First-principles data

Compound & Space group & System & Theory & Remark & Result \\
\hline
Pt$_6$HgIn$_5$ & Imm2 & - & DFT (r2SCAN) & - & magnetic moment 0.00 μB per atom \\
KLi3TiSe4 & R3m & temperature: 600, doping: 21 & a constant relaxation time in r2SCAN with spin-orbit coupling & - & Seebeck coefficient with 10²¹ electrons per cm³ at 600 K from the bands alone -194 μV/K; Seebeck coefficient with 10²¹ holes per cm³ at 600 K from the bands alone 167 μV/K \\
K$_4$Ba$_5$W$_7$O$_{28}$ & P-4 & - & DFT (r2SCAN) & without LO-TO splitting & highest zone-center phonon 942 cm⁻¹ \\
GeIr$_2$Se$_2$S & P2$_1$ & element: Ge & a learned potential, harmonic, on a structure that the potential relaxed and DFT didn't & - & lowest optical phonon at Γ (negative if imaginary) by a learned potential 118 cm⁻¹; highest phonon at Γ without the LO shift by a learned potential 366 cm⁻¹; lowest phonon among the waves that double the cell (negative if imaginary) by a learned potential 76 cm⁻¹; most imaginary phonon (negative, or 0 if there is none) by a learned potential 0 cm⁻¹; top of the phonon spectrum by a learned potential 371 cm⁻¹; mean phonon frequency by a learned potential 222 cm⁻¹ \\
NdNi₄Al & Cmmm & - & DFT (r2SCAN) & - & density 7.86 g/cm³; energy above competing phases -26 meV/atom; states at Fermi level 0.43 per eV per atom \\
AgScS$_2$ & R3m & - & DD-r2SCANH with spin-orbit coupling & - & calculated band gap 2.29 eV \\
TaBO4 & I41/amd & - & r2SCAN, of the electrons alone, at long wavelengths & - & birefringence 0.002; refractive index 2.185 \\
LiSr$_2$Ge$_3$ & Fmmm & - & DFT (r2SCAN) & - & volume 25.0 Å³ per atom \\
RuGaAl & P4/nmm & - & DFT (r2SCAN) & - & root-mean-square Fermi velocity 2.85 10⁵ m/s \\
Ag$_5$AsS$_4$Cl$_2$ & Amm2 & - & r2SCAN+rVV10 & - & calculated least direct gap 1.36 eV \\
LiThCuAs2 & P3m1 & - & DFT (r2SCAN) & - & volume 20.7 Å³ per atom \\
Zr$_3$Mo$_2$Al$_3$B & P6$_3$/mcm & - & PBEsol, quasi-harmonic to first order & - & mean linear thermal expansion at 300 K by PBEsol 6.8 10⁻⁶/K; mean linear thermal expansion from 300 to 1000 K by PBEsol 7.5 10⁻⁶/K; mean Grüneisen parameter at 300 K by PBEsol 1.36; thermal pressure coefficient at 300 K by PBEsol 3.08 MPa/K \\